PET-OMat-S (machine-learned potential) run on Zr-V-Ni compound ZrVNi4 in C2/m finished: volume = 13.0 Å³ per atom
vdW-DF-C09 run on Li2Mg in I4/mmm finished: formation energy = -0.04 eV per atom
revPBE run on ordered ScTa0.5Nb0.5O4 (001) surface in Immm, 6.8 Å thick finished: ionization energy = 6.66 eV
DFT (PBEsol) run on HfZr3O8 in P-42m, neutral Zr vacancy (4-fold site), 24-atom cell finished: net spin moment of the cell = 4 μB, largest spin moment on one atom = 0.555 μB
PET-OMAD-S (machine-learned potential) run on VWSi4 in Cmmm, (010) surface, 3.9 Å film finished: surface energy = 2.39 J/m²
EAM (force field) run on MoSi2-type Au2Al in I4/mmm, (110) surface, 4.7 Å film finished: surface energy = 0.88 J/m²
DFT (PBEsol) run on Ti3CrCN3 in Cm finished: formation energy = -1.37 eV per atom
PBE+D4 run on orthorhombic CsAgCl2 (001) surface, 8.7 Å thick finished: ionization energy = 5.46 eV
DFT-LDA run on Cd2AsCl (11-20) surface in P3m1, 9.0 Å thick (remark: doubtful: it includes the strain energy of another functional's geometry) finished: surface energy = 0.17 J/m²
DFT (PBE) run on Co2NiSi6 in P-3m1, neutral Si vacancy (next to 3 Co, 1 Ni and 6 Si), 36-atom cell, from the pure elements finished: formation energy = 2.08 eV
DFT (PBE) run on β-Sn in I41/amd, (110) surface, 8.4 Å film finished: surface energy = 0.51 J/m²; vs measured: Sn (I41/amd): mean surface energy 0.68 J/m² (at the melting point)
LAK run on magnesium metatitanate (MgTiO3), (0001)-oriented film, thickness ~9 Å, Si replacing the outermost Ti atoms finished: electron affinity = 3.66 eV
DFT (PBEsol) run on Al5P3As2 in R3m, (11-20) surface, 3.9 Å film finished: surface energy = 0.74 J/m²
DFT (PBE) run on Ca-La-Cd compound CaLaCd2 in Fm-3m, (110) facet, 8.1 Å thick finished: work function = 3.20 eV
DFT (PBEsol) run on millerite (nickel monosulfide), (11-20) facet, 9.4 Å thick finished: surface energy = 0.81 J/m²
vdW-DF-cx run on TaWS2Se2 in P-6m2 (remark: doubtful) finished: density of states within about 0.4 eV of the Fermi level = 0.379 states/eV per atom